Simulation summary

NpBr6Cl [C2/m, #12]
functional: r²SCAN+rVV10
formation energy: -1.0 eV/atom

CuMoTeO6 [P-421m, #113]
functional: r²SCAN+U+rVV10
formation energy: -1.4 eV/atom

Ra2Ru7O18 [P-1]
functional: r2SCAN meta-GGA
formation energy: -1.5 eV/atom

Ti2Fe2Ni2GaAl [P-4m2, #115]
functional: r2SCAN meta-GGA
formation energy: -0.4 eV/atom

AgAlBr2Cl2 [P1]
functional: r²SCAN+rVV10
formation energy: -1.2 eV/atom

Ca2PbF8 [C2/m, #12]
functional: r2SCAN meta-GGA
formation energy: -3.3 eV/atom

η-Ti4Zn2N
functional: r2SCAN meta-GGA
formation energy: -0.7 eV/atom

ScFePd6 [P4/mmm, #123]
functional: r2SCAN meta-GGA
formation energy: -0.5 eV/atom

La2CuSn3 [Fmmm, #69]
functional: r2SCAN meta-GGA
formation energy: -0.7 eV/atom

Sc13Sn2 [P-1, #2]
functional: r2SCAN meta-GGA
formation energy: -0.2 eV/atom

Y2RhZn3 [Cm]
functional: r2SCAN meta-GGA
formation energy: -0.6 eV/atom

AuInAs2 [P2/m, #10]
functional: r2SCAN meta-GGA
formation energy: -0.1 eV/atom

Rb2In2Sb2O [C2/m, #12]
functional: r²SCAN+rVV10
formation energy: -0.8 eV/atom

ZrTiTaNb [F-43m]
functional: r2SCAN meta-GGA
formation energy: 0.1 eV/atom

BaIr2P2 [P3221]
functional: r2SCAN meta-GGA
formation energy: -1.0 eV/atom

LaAl3Br12 [P3121, #152]
functional: r²SCAN+rVV10
formation energy: -1.5 eV/atom

Pa3PuN7 [Cmcm, #63]
functional: r2SCAN meta-GGA
formation energy: -1.7 eV/atom

Na2BaPbO4 [I-42m]
functional: r2SCAN meta-GGA
formation energy: -1.8 eV/atom

CaMn2B6 [Immm, #71]
functional: r2SCAN meta-GGA
formation energy: -0.5 eV/atom

SrFe(AsO4)2 [C2/m, #12]
functional: r²SCAN+U
formation energy: -1.8 eV/atom

La10Au3As8O10 [I4/m, #87]
functional: r2SCAN meta-GGA
formation energy: -2.5 eV/atom

La3RhAg2 [Cmmm, #65]
functional: r2SCAN meta-GGA
formation energy: -0.4 eV/atom

mu-Ta6Co7
functional: r2SCAN meta-GGA
formation energy: -0.1 eV/atom

Ti12Ga3Al [P4/mmm, #123]
functional: r2SCAN meta-GGA
formation energy: -0.3 eV/atom

ScNpO4(OH)2 [P-1]
functional: r2SCAN meta-GGA
formation energy: -2.4 eV/atom

NaLi3Pa2Te6 [C2/m, #12]
functional: r²SCAN+rVV10
formation energy: -1.1 eV/atom

RaRuCl6 [C2/c, #15]
functional: r²SCAN+rVV10
formation energy: -1.6 eV/atom

calcium silicon nitride [Cmce, #64]
functional: r2SCAN meta-GGA
formation energy: -1.4 eV/atom

La6InBi [P4/mmm, #123]
functional: r2SCAN meta-GGA
formation energy: -0.5 eV/atom

Nb6W5Al [Immm, #71]
functional: r2SCAN meta-GGA
formation energy: -0.1 eV/atom

WCo6Al5 [Cmmm, #65]
functional: r2SCAN meta-GGA
formation energy: -0.4 eV/atom

K3CeU2S6 [C2/m, #12]
functional: r²SCAN+rVV10
formation energy: -1.9 eV/atom